Simulation summary

- Sn at the Σ5 (001) twist grain boundary in fcc Ir, one solute atom per 0.74 nm²: r²SCAN (remark: only its sign was checked against measurements) effect of solute on work of separation, per solute atom, Rice-Wang (positive = cohesion-enhancing, negative = embrittling), ground-state solute site on either fracture surface -2.09 eV, segregation-induced change in ideal work of fracture per unit area, solute at its most stable site on either fracture surface -0.45 J/m^2